DFT results

According to r2SCAN with HSE06's shift, amorphous Ga₁₉Ge₄₉Se₃₂ (remark: a learned potential made the glass) has an index of refraction (n) for 1550 nm light of 4.075.
At the r2SCAN+rVV10 level, amorphous (SnO₂)₀.₅₃₇(In₂O₃)₀.₂₂(WO₃)₀.₂₄₄ (remark: a learned potential made the glass) shows an average Born effective charge of In of 3.47 e, an average Born effective charge of O of -2.08 e, an average Born effective charge of Sn of 4.19 e and an average Born effective charge of W of 5.54 e.
At the HSE level, interstitial iron (Feᵢ) in amorphous Ti₃₃.₃₃O₆₆.₆₇ (at.%) (remark: this method failed its lab check; a learned potential made the glass; the carrier often lies away from the defect) shows a standard deviation over sites of the +2/+1 transition level above the valence band edge of 0.10 eV and a standard deviation over sites of the +1/0 transition level above the valence band edge of 0.09 eV.
According to r2SCAN+rVV10, amorphous Ge22Sb22Te32Se24 (remark: a learned potential made the glass; this method failed its lab check; its conductivities tend to be low) has a κ_AF at 300 K of 0.149 W m-1 K-1 and a thermal diffusivity (300 K) of 0.119 mm²/s.
According to r2SCAN+rVV10, amorphous Ge₄₂Sb₂₄Te₁₁Se₂₃ (remark: a learned potential made the glass) has a harmonic heat capacity at 100 K of 0.198 kJ/(kg K), a harmonic heat capacity at 150 K of 0.232 kJ/(kg K), a harmonic heat capacity at 200 K of 0.247 kJ/(kg K), a harmonic heat capacity at 250 K of 0.255 kJ/(kg K), a harmonic heat capacity at 300 K of 0.260 kJ/(kg K) and a harmonic heat capacity at 400 K of 0.265 kJ/(kg K).
According to r2SCAN+rVV10, amorphous (Nb₂O₅)₀.₅₃(La₂O₃)₀.₄₇ (remark: a learned potential made the glass) has a mass density ρ_m of 5.46 g/cm³.
At the r2SCAN with HSE06's shift level, amorphous Ge25In18Te57 (remark: a learned potential made the glass) shows an index of refraction (n) for 1550 nm light of 4.103.
According to r2SCAN+rVV10, amorphous (SiO₂)₀.₇₄₄(La₂O₃)₀.₁₂₈(MgO)₀.₀₉₃(K₂O)₀.₀₃₅ (remark: a learned potential made the glass) has an average Born effective charge of K of 1.22 e, an average Born effective charge of La of 3.87 e, an average Born effective charge of Mg of 2.03 e, an average Born effective charge of O of -1.83 e and an average Born effective charge of Si of 3.22 e.
According to r2SCAN+rVV10, amorphous La48Hf44Zr8 oxide (remark: a learned potential made the glass; this method failed its lab check; its conductivities tend to be low) has a k_AF (T = 600 K) of 0.868 W m-1 K-1.
According to r2SCAN+rVV10, amorphous Ge₂₈As₂₁Se₅₁ (remark: a learned potential made the glass; its conductivities tend to be high) has an amorphous limit of thermal conductivity (Cahill–Pohl) at 300 K of 0.31 W m-1 K-1, a κ_min (Cahill-Pohl, high-T limit) of 0.32 W m-1 K-1, a longitudinal speed of sound of 2.51 km/s and a transverse sound speed c_T of 1.40 km/s.
According to r2SCAN+rVV10, amorphous Si₀.₈₄Ca₀.₁₆O₁.₃₈₄N₀.₃₀₄ (remark: a learned potential made the glass) has an average Born effective charge of Ca of 2.35 e, an average Born effective charge of N of -2.06 e, an average Born effective charge of O of -1.74 e and an average Born effective charge of Si of 3.17 e.
According to r²SCAN, amorphous Fe₅₄Co₂₃P₂₃ (remark: a learned potential made the glass) has a harmonic heat capacity at 500 K of 0.472 kJ/(kg K) and a harmonic heat capacity at 600 K of 0.477 kJ/(kg K).